Calculated properties

At the PBEsol molecular dynamics level, a struck Mg lattice atom in cubic magnesium oxide in Fm$\bar{3}$m, #225 ([-0.1 0.11 -1] recoil in a 184-atom cell at 0 K, 6-fold O coordination, launched 8° from the vector to a bonded neighbour, initial line of flight passing 0.3 Å from the O atom 2.1 Å ahead) (remark: the same calculation in r2SCAN missed its lab check in oxides) shows a threshold displacement energy (for any lasting damage) of 77.5 eV.
According to HSE, interstitial O in amorphous In-Ga-Zn oxide (In:Ga:Zn = 1:3:6) (at a site where it rests at charge 0 as a peroxide ion, with O bonded to Ga at 1.92 Å, Zn at 2.13 Å, Zn at 2.19 Å, and O bonded to Zn at 2.08 Å, Ga at 2.08 Å) (remark: a learned potential made the glass; not checked against measurements, and a related check on crystals missed; a single hole may be bound too weakly; one site in one model; a lower form of another sort isn't counted) has a transition level below conduction band (0/-1) of 0.83 eV and a transition level above valence band (0/-1) of 1.75 eV.
According to HSE06 ΔSCF on r²SCAN geometries, an O atom (of a hydroxyl; neighbours Ga at 1.96 Å (which has 5 O), Zn at 2.07 Å (5 O), In at 2.55 Å (5 O); H at 1.000 Å; 1.0 Å from the defect) at interstitial H (charge -1; as a hydroxyl; nearest metals Ga at 2.6 Å, Zn at 2.6 Å, Zn at 2.8 Å, In at 2.9 Å and In at 3.1 Å) in InGaZnO$_4$ (amorphous) (remark: a learned potential made the glass; metals trap two of the electrons, and in HSE06 such forms are almost never as stable as charge +1; without the cell's charged background, about 0.2 eV higher per unit of positive charge) has a core-level O 1s binding-energy shift (relative to its element's mean in the defect-free film) of 0.48 eV.
According to LDA on r²SCAN+rVV10 geometries, the 180° domain wall on (10-10) in wurtzite Al0.833Mg0.083Hf0.083N (the zigzag inversion boundary IDB*, one random arrangement of 216 sites) (remark: not checked against measurements) has a wall energy of 217 mJ/m².
According to GGA-PBEsol, orthorhombic Ga$_2$Ir in Cmcm, #63 (r2SCAN-relaxed structure, a < c < b) has a product ρλ of resistivity and mean free path (constant mean free path, along a) of 9.51 ×10⁻¹⁶ Ω m², a product ρλ of resistivity and mean free path (constant mean free path, along b) of 59.4 ×10⁻¹⁶ Ω m², a product ρλ of resistivity and mean free path (constant mean free path, along c) of 52.5 ×10⁻¹⁶ Ω m² and a product ρλ of resistivity and mean free path (constant mean free path, from the conductivity's mean over directions) of 21.3 ×10⁻¹⁶ Ω m².
According to optB88-vdW//rev-vdW-DF2, the reaction Ru(MeCp)* → Ru(cyclo[C(CH2)CHCHCHCH])* + H* on Ru(0001) (remark: this method puts whole depositions too far uphill) has a reaction energy (each species adsorbed separately) of 0.14 eV.
According to r²SCAN-D4//ωB97X-D3(BJ), the gas-phase EI fragmentation of SnH$_2$(NH$_2$) giving [SnH$_2$]⁺ (a loose complex of fragments) + NH$_2$ + 2e⁻ (remark: not checked against measurements) has a thermochemical threshold energy at 0 K of 9.96 eV.
According to r²SCAN, rock salt Al0.75Sc0.25N with Ge on 6.25% of the cation sites and compensating vacancies on 2.08% of the cation sites (stress-free, one quasi-random Al32Sc12Ge3N48 cell) (remark: the same calculation in r2SCAN+rVV10 missed its lab check) has an energy relative to the wurtzite phase of 223.3 meV per formula unit.